Compound  Symmetry  Case  Theory  Result
LaNbInC  P6$_{3}$mc, #186  $\mathrm{Al_{In}}$ defect, doped with 12.5% aluminum  PBE  mean density of states in a window of roughly ±0.4 eV centred on E$_{F}$ 0.658 states/eV per atom
In2Ga2AlP5  Cm  -  HSE06@PBE  calculated max. energy gap near E$_{F}$ 1.738 eV; calculated energy separation between the highest filled and lowest empty states 1.738 eV
wurtzite SiGe  P63mc  (10-10) surface, 3.4 Å film, hydrogen-capped  PBE  E$_{vac}$ − E$_{VBM}$ 4.91 eV
Ga4AlAs5  Imm2  (100) surface, 4.0 Å film  PBE  electron affinity 3.62 eV
Mo$_{2}$SSe$_{3}$  Cm, #8  -  PBE+D3(BJ)  a-axis lattice constant 12.67 Å; length of lattice vector b 3.250 Å; unit-cell parameter c 5.625 Å; ρ 6.680 g/cm3; mean NN distance 2.462 Å; β (conventional cell) 98.35 degrees
alpha-ThSi2-type SrSi$_{2}$  -  (100) slab, 6.6 Å thick  PET-OMat-S (machine-learned potential)  surface energy 0.77 J m⁻²
ScAl3O6  R3  Zr substituting for Sc, 1 in 4  PBE+D2  total spin magnetic moment of the cell 1 μB; maximum site-projected spin moment 0.279 μB
Li$_{9}$Sb$_{2}$As  Cmcm, #63  -  AM05  m$_{e}$* 0.28 m_e